First-principles data

Within r2SCAN on r2SCAN+rVV10 geometries, a C atom (bonded to 3 H and N; one of 6 alike) of intact adsorbed HfCp(NMe2)3 on hydroxylated monoclinic HfO2(001), with 7.6 bridging OH per nm² (coverage 0.95 per nm²) (remark: partly dissociated, with a bond stretched by over 18%; at best metastable, as a reacted form is lower) is found to have a Bader charge of C (ground state) of 0.33 e, a Bader charge of C (with the core hole, counting its charge) of -0.76 e, an adsorbate's gain of Bader electrons with the core hole (which overstates the charge transfer) of 0.15 and a range of the initial-state C 1s shifts over the like atoms (highest less lowest) of 0.83 eV.
A C atom (in C4H11N2Sb; bonded to 3 H and N; C-N 1.45 Å) of the adsorbed product of the step O-Sb(NMe2)2* + H → O-Sb(NMe2)(NMeCH2)* + H2 (earlier: Sb(NMe2)3 binds at O-H and loses NMe2 as HNMe2) on α-cristobalite SiO2(101) with 4.9 single silanols per nm² (coverage 0.61 per nm²) was studied in r2SCAN on r2SCAN+rVV10 geometries (remark: the product may have lower forms), where its Bader charge of C (ground state) equals 0.35 e.